## Ni3RuSb3 (space group Cmcm)
r²SCAN+rVV10 results
formation enthalpy: -0.10 eV/atom

## CsFe3Mo2O11 (space group P321)
r²SCAN+U results
formation enthalpy: -1.83 eV/atom

## MoNi2ZnP3 (space group P4/nmm)
r²SCAN+rVV10 results
formation enthalpy: -0.32 eV/atom

## RuCu (space group P-3m1)
r²SCAN results
formation enthalpy: 0.04 eV/atom

## La2NbO4 (space group Ama2)
r²SCAN+rVV10 results
formation enthalpy: -3.27 eV/atom

## MgAlAsTe (space group P3m1)
r²SCAN+rVV10 results
formation enthalpy: -0.63 eV/atom

## Ti11MnO4 (space group P6_3/mmc)
r²SCAN results
formation enthalpy: -1.42 eV/atom

## Ta2NbC3 (space group Immm)
r²SCAN results
formation enthalpy: -0.67 eV/atom